Task: estimate the PBEsol result for bixbyite In2O3 (Ia-3).
Answer: on-site IFC of O (softest axis) 8.4 eV/Å², intermediate principal on-site spring constant k_mid of oxygen 9.3 eV/Å² and maximum principal value of the onsite force-constant tensor Φ_ii of the oxygen atom 15.6 eV/Å²

Task: estimate the PBEsol result for rutile GeO2.
Answer: on-site IFC of O (softest axis) 6.3 eV/Å², intermediate principal on-site spring constant k_mid of oxygen 20.3 eV/Å² and maximum principal value of the onsite force-constant tensor Φ_ii of the oxygen atom 27.6 eV/Å²

Q: What does r2SCAN give for an O_C center in diamond (C) (neutral, 2 unpaired electrons)?
A: The on-site IFC of O (softest axis) is 16.2 eV/Å², the intermediate principal on-site spring constant k_mid of oxygen is 32.1 eV/Å² and the maximum principal value of the onsite force-constant tensor Φ_ii of the oxygen atom is 39.6 eV/Å².

Task: estimate the PBEsol result for monoclinic ZrO2 (threefold O site).
Answer: on-site IFC of O (softest axis) 4.2 eV/Å², intermediate principal on-site spring constant k_mid of oxygen 12.8 eV/Å² and maximum principal value of the onsite force-constant tensor Φ_ii of the oxygen atom 23.3 eV/Å²